Calculated properties

1. Li2FeNi3O8 [R-3m]: DFT (LDA) V/N 8.8 Å^3/atom
2. alpha-germanium(IV) nitride, uniaxial strain ∥ [0001]: +1.2%: DFT (PBEsol) V/N 12.5 Å^3/atom